Simulation summary

crystal & case & functional & remark & energy penalty for substitutional occupancy by Sn relative to its most stable state there [eV] & substitutional tin–copper vacancy pair energy relative to the most stable tin state there [eV] & Sn interstitial(cy) energy relative to the Sn ground-state configuration there [eV] \\
\hline
Sn diffusion along the Cu(111)/O-terminated α-quartz SiO$_{2}$(0001) coincidence interface & 4:1 heterointerface supercell, azimuthal angle 0°, misfit strain of 2.8% and 2.8% accommodated in SiO$_{2}$ & RPBE & the same calculation in r2SCAN missed its lab check; an idealized interface & 0.06 & 0.00 & 0.26 \\